Calculated properties

Compound & Symmetry & Case & Method & Remark & Result \\
\hline
Ru(0001), with a quarter layer of O in hcp hollows (2×2) & - & O atom (bonded to C, and to Ru of the surface) of intact adsorbed CF3COOH, coverage 0.99 per nm² & r²SCAN on r²SCAN+rVV10 geometries & - & Bader charge of O (ground state) -1.18 e; Bader charge of O (with the core hole, counting its charge) -0.74 e; adsorbate's gain of Bader electrons with the core hole (which overstates the charge transfer) 0.64 \\
alpha-quartz SiO$_{2}$ & P3$_{2}$21 & point defect Cd$_\text{Si}$, charge state -2 & r²SCAN & - & Bader charge of O (mean over 4 atoms 2.1 Å from the defect's centre) -1.50 e; Bader charge of Si (mean over 4 atoms 3.2 Å from the defect's centre) 3.20 e; Bader charge of O (one atom 3.4 Å from the defect's centre) -1.62 e; Bader charge of O (mean over 4 atoms 3.5 Å from the defect's centre) -1.62 e; Bader charge of O (one atom 3.6 Å from the defect's centre) -1.62 e; Bader charge of O (one atom 4.0 Å from the defect's centre) -1.61 e \\
bare (-111) surface of monoclinic ZrO$_{2}$ & - & O atom (in C5HF6O2; bonded to C, and to Zr of the surface; one of 2 alike) of reacted hexafluoroacetylacetone (enol) (split into C5HF6O2 (on Zr) and H (on O)), θ = 0.75 nm⁻² & r²SCAN on r²SCAN+rVV10 geometries & other products may be lower & Bader charge of O (ground state) -1.24 e; Bader charge of O (with the core hole, counting its charge) -0.75 e; adsorbate's gain of Bader electrons with the core hole (which overstates the charge transfer) 0.17 \\
HfO$_{2}$ & P2$_{1}$/c & baddeleyite form, cell edges a, b, c in order of increasing length, 100° between a and c & r²SCAN & - & Bader charge of O (on the site beside 4 Hf and 2 O) -1.36 e; Bader charge of O (on the site beside 3 Hf) -1.30 e; Bader charge of Hf (on the site beside 7 O) 2.66 e \\
TiN(111) slab capped by a complete O plane in place of the next N plane, with one O–H bond per three capping O atoms & - & surface O atom (bonded to 3 Ti; 0.1 Å below the adsorbate-free surface's top heavy atom) beside reacted NH2 (turned into NH3 (with H from the slab, with no bond to the surface)), θ = 1.08 nm⁻² & r²SCAN on r²SCAN+rVV10 geometries & an idealized termination; other products may be lower & Bader charge of O (ground state) -1.19 e; Bader charge of O (with the core hole, counting its charge) -0.79 e \\
Ti$_{3}$AlC(001)/m-HfO$_{2}$(001)/Ti$_{3}$AlC(001) stack & - & O atom (bonded to 3 Hf at 2.06 to 2.11 Å; 4.9 Å into the monoclinic HfO2(001) from the electrode's outer plane) in a stack & r²SCAN & one small model of the interface; the stack's own moments are left out & Bader charge of O (ground state) -1.36 e; gain of electrons on the atom with a core hole (in the bands within about 1 eV of the Fermi level) 0.00 \\
Ag & Fm-3m & point defect O$_\text{i}$, O at its preferred site, with 6 Ag in its coordination shell & r²SCAN & - & Bader charge of O -1.03 e; Bader volume of O 9.7 Å³ \\
Ir(111)-(2×2)-O (θ = 1/4, fcc sites) & - & surface O atom (bonded to 3 Ir, and to W of the adsorbate; 0.1 Å above the adsorbate-free surface's top heavy atom) beside reacted W(CO)6 (split into C4O4W (on Ir and O) and 2 × CO (on Ir)), θ = 0.98 nm⁻² & r²SCAN on r²SCAN+rVV10 geometries & other products may be lower & Bader charge of O (ground state) -0.92 e; Bader charge of O (with the core hole, counting its charge) -0.70 e \\
W(110) surface with a 1/2 ML (2×1) oxygen overlayer in threefold sites & - & surface O atom (bonded to 3 W; level with the surface's top heavy atom; one of 8 alike) & r²SCAN on r²SCAN+rVV10 geometries & - & Bader charge of O (ground state) -1.12 e; Bader charge of O (with the core hole, counting its charge) -0.76 e \\
Ti & P6$_{3}$/mmc & point defect O$_\text{i}$, O at its preferred site, with 6 Ti in its coordination shell & r²SCAN & - & Bader charge of O -1.48 e; Bader volume of O 9.5 Å³ \\
TiSi$_{2}$ & Cmcm & point defect O$_\text{i}$, energetically preferred site, O with 2 Si and 2 Ti neighbors & r²SCAN & - & Bader charge of O -1.71 e; Bader volume of O 9.9 Å³ \\
hydroxylated wurtzite ZnO(0001), with 5.6 bridging OH per nm² & - & surface O atom (bonded to Zn, and to Si of the adsorbate; 0.1 Å above the adsorbate-free surface's top heavy atom) beside the adsorbed product of the step O-H* + SiH2Cl2 → O-SiH2Cl* + HCl, coverage 0.92 per nm² & r²SCAN on r²SCAN+rVV10 geometries & the slab has an unscreened polarization field; the product may have lower forms & Bader charge of O (ground state) -1.51 e; Bader charge of O (with the core hole, counting its charge) -0.90 e \\
pristine CoSi$_{2}$(111) terminated by a complete Si–Co–Si triple layer & - & O atom (bonded to O, and to Si of the surface; one of 2 alike) of intact adsorbed O2, θ = 0.91 nm⁻² & r²SCAN on r²SCAN+rVV10 geometries & at best metastable, as a reacted form is lower; a bond of the surface opens & Bader charge of O (ground state) -0.81 e; Bader charge of O (with the core hole, counting its charge) -0.57 e; adsorbate's gain of Bader electrons with the core hole (which overstates the charge transfer) 0.75; range of the initial-state O 1s shifts over the like atoms (highest less lowest) 0.11 eV \\
argutite (GeO$_{2}$) & - & point defect Sb$_\text{Ge}$, charge +1, atom: O with 2 Ge at 1.89 Å and 1 Sb at 1.96 Å, 2.0 Å from the defect & r²SCAN & - & Bader charge of O (ground state) -1.29 e; change in the Bader charge of O (from the perfect crystal) 0.00 e \\
clean (100) facet of the cubic polymorph of TaN (distorted structure) & - & O atom (bonded to H and C, and to Ta of the surface) of intact adsorbed acetic acid, θ = 0.65 nm⁻² & r²SCAN on r²SCAN+rVV10 geometries & the thin slab distorts; the surface is metastable, as it has a lower form; at best metastable, as a reacted form is lower & Bader charge of O (ground state) -1.15 e; Bader charge of O (with the core hole, counting its charge) -1.06 e; adsorbate's gain of Bader electrons with the core hole (which overstates the charge transfer) 0.57 \\
InGaZnO$_{4}$ & P2/m & Al$_\text{Ga}$-Hf$_\text{In}$ complex, ordered Ga/Zn rows, defect charge +1, site: In, nearest neighbors: 6 × O at 2.17–2.23 Å & r²SCAN & - & Bader charge of O (one atom 3.4 Å from the defect's centre) -1.38 e; Bader charge of O (one atom 3.9 Å from the defect's centre) -1.32 e; Bader charge of Ga (one atom 4.1 Å from the defect's centre) 1.89 e; Bader charge of O (mean over 2 atoms 4.3 Å from the defect's centre) -1.30 e; Bader charge of Zn (mean over 2 atoms 4.6 Å from the defect's centre) 1.33 e; Bader charge of O (one atom 5.9 Å from the defect's centre) -1.31 e \\
single O atom inserted into amorphous Ti$_{35}$Al$_{15}$N$_{50}$ & - & in one cell, at the most stable site, with nearby atoms Al 1.78, Ti 1.95, Ti 2.37, Ti 2.45 Å away & r²SCAN & a most stable site has a host atom moved to another place, and a lower one may have been missed; a learned potential made the glass & Bader charge of O -1.45 e; rough partial volume of O 7.0 Å³; change in the cell's magnetic moment on adding O -0.27 μB; largest displacement of a host atom (one of N) 2.32 Å \\
hydroxylated α-Al$_{2}$O$_{3}$(0001) slab carrying 15.3 bridging OH groups per square nanometer of surface & - & O atom (bonded to H and C) of intact adsorbed CF3COOH, θ = 0.73 nm⁻² & r²SCAN on r²SCAN+rVV10 geometries & partly dissociated, with a bond stretched by over 18% & Bader charge of O (ground state) -1.24 e; Bader charge of O (with the core hole, counting its charge) -0.70 e; adsorbate's gain of Bader electrons with the core hole (which overstates the charge transfer) 0.13 \\
Si(100)-(2×1), with one OH and one H on each dimer, and every OH on the same side of the row & - & O atom (in a molecule with no bond to the surface; bonded to H and C; accepting an H bond from O, donating an H bond to O) of intact adsorbed iPrOH, coverage 0.85 per nm² & r²SCAN on r²SCAN+rVV10 geometries & - & Bader charge of O (ground state) -1.23 e; Bader charge of O (with the core hole, counting its charge) -0.73 e; adsorbate's gain of Bader electrons with the core hole (which overstates the charge transfer) 0.12 \\
clean (010)-oriented NiSi surface (Pnma convention, b shorter than a and c) & - & O atom (bonded to N, and to Si of the surface) of intact adsorbed N2O, θ = 0.89 nm⁻² & r²SCAN on r²SCAN+rVV10 geometries & the thin slab distorts; the surface is metastable, as it has a lower form; at best metastable, as a reacted form is lower; a bond of the surface opens & Bader charge of O (ground state) -0.97 e; Bader charge of O (with the core hole, counting its charge) -0.63 e; adsorbate's gain of Bader electrons with the core hole (which overstates the charge transfer) 0.65 \\
bare (110) face of GaAs & - & O atom (bonded to H and C; donating an H bond to O) of intact adsorbed acetylacetone (enol), θ = 0.74 nm⁻² & r²SCAN on r²SCAN+rVV10 geometries & less sure, as electrons probably drifted into a level that the hole pulls down & Bader charge of O (with the core hole, counting its charge) -0.75 e; adsorbate's gain of Bader electrons with the core hole (which overstates the charge transfer) 0.27 \\
an extra O atom in amorphous Mo2C & - & in one cell, at the most stable site, with nearby atoms Mo 2.05, Mo 2.05, Mo 2.06, Mo 2.06, Mo 2.25 Å away & r²SCAN & a learned potential made the glass & Bader charge of O -1.25 e; rough partial volume of O 7.1 Å³; largest displacement of a host atom (one of Mo) 0.23 Å \\
sinoite (Si$_{2}$N$_{2}$O) & - & O$_\text{N}$-V$_\text{Si}$ complex, charge state +1 & r²SCAN & - & Bader charge of O (one atom 3.3 Å from the defect's centre) -1.64 e; Bader charge of Si (one atom 3.4 Å from the defect's centre) 3.09 e; Bader charge of O (one atom 3.6 Å from the defect's centre) -1.63 e; Bader charge of O (mean over 2 atoms 4.0 Å from the defect's centre) -1.64 e; Bader charge of N (one atom 4.3 Å from the defect's centre) -2.31 e; Bader charge of N (one atom 4.4 Å from the defect's centre) -2.28 e \\
SiC & F-43m & O solute atom at an Si lattice site, coherent TB on (111),, rotation twin, q = 0 & r²SCAN & - & Bader charge of O (on the site nearest the fault plane) -0.85 e; distance from O to its nearest atom (on the site nearest the fault plane) 1.547 Å; Bader charge of O (far from the fault) -0.85 e; distance from O to its nearest atom (far from the fault) 1.55 Å; relaxation volume (far from the fault) 1.1 Å³ \\
monoclinic Ga$_{2}$O$_{3}$ & - & C$_\text{O}$-Ge$_\text{Ga}$ complex, net charge +1, O and Ga sites with O–Ga bond lengths of 1.84–1.94 Å (×3) and 1.84–1.87 Å (×4) respectively & r²SCAN & - & Bader charge of O (one atom 2.9 Å from the defect's centre) -1.30 e; Bader charge of O (one atom 3.0 Å from the defect's centre) -1.30 e; Bader charge of Ga (one atom 3.1 Å from the defect's centre, the lower in value of 2 sorts there) 1.89 e; Bader charge of Ga (one atom 3.1 Å from the defect's centre, the higher in value of 2 sorts there) 1.97 e; Bader charge of O (one atom 3.1 Å from the defect's centre) -1.30 e; Bader charge of O (one atom 3.7 Å from the defect's centre) -1.30 e \\
MgO & - & point defect Cl$_\text{O}$, charge +1, atom: O with 6 Mg at 1.94 to 2.13 Å, 4.3 Å from the defect & r²SCAN & - & Bader charge of O (ground state) -1.66 e; change in the Bader charge of O (from the perfect crystal) 0.01 e \\
zinc-blende GaP & F-43m & O on P's site, charge -1, atom: O with 3 Ga at 1.93 to 2.07 Å, part of the defect & r²SCAN & - & Bader charge of O (ground state) -1.18 e \\
Si$_{0.5}$Ge$_{0.5}$(100) with every Si–Ge dimer saturated by OH (on Si) and H (on Ge), adjacent dimers in a row oppositely oriented & - & surface O atom (bonded to Si, and to Mo of the adsorbate; level with the adsorbate-free surface's top heavy atom) beside the adsorbed product of the step O-H* + MoO2Cl2 → O-MoO2Cl* + HCl, θ = 0.82 nm⁻² & r²SCAN on r²SCAN+rVV10 geometries & one random arrangement of the alloy; the product may have lower forms & Bader charge of O (ground state) -1.30 e \\
orthorhombic Hf$_{0.5}$Zr$_{0.5}$O$_{2}$ sandwiched between two TiN(111) electrodes with 5.6 extra O/nm² & - & O atom (bonded to 2 Zr at 2.13 to 2.16 Å and 2 Hf at 2.17 to 2.22 Å; 2.9 Å from the defect's centre; 4.3 Å into the orthorhombic Hf0.5Zr0.5O2 from the electrode's outer plane that the polarization points towards) at C on O's site (1.4 Å outside the electrode's outer plane that the polarization points towards) in a stack & r²SCAN & one small model of the interface; the oxide has a head-to-head domain wall & Bader charge of O (ground state) -1.38 e; gain of electrons on the atom with a core hole (in the bands within about 1 eV of the Fermi level) 0.00 \\
tetragonal rutile SnO$_{2}$ & - & Ta$_\text{Sn}$-V$_\text{Sn}$ complex, charge -3, atom: O with 1 Ta at 1.83 Å and 1 Sn at 1.99 Å, 1.8 Å from the defect & r²SCAN & - & Bader charge of O (ground state) -1.14 e; change in the Bader charge of O (from the perfect crystal) 0.15 e \\
bixbyite In2O3 & Ia-3 & Sn on In's site next to interstitial O, charge -1, on the In site with 6 O at 2.13 to 2.23 Å & r²SCAN & - & Bader charge of O (one atom 3.3 Å from the defect's centre) -1.28 e; Bader charge of O (mean over 2 atoms 3.4 Å from the defect's centre) -1.28 e; Bader charge of In (one atom 3.4 Å from the defect's centre) 1.93 e; Bader charge of In (one atom 3.5 Å from the defect's centre) 1.93 e \\
β-Si$_{3}$N$_{4}$ & P6$_{3}$/m & Al$_\text{Si}$-O$_\text{i}$ complex, charge -1, atom: O with 1 N at 1.51 Å and 1 Al at 1.88 Å, part of the defect & r²SCAN & - & Bader charge of O (ground state) -0.87 e \\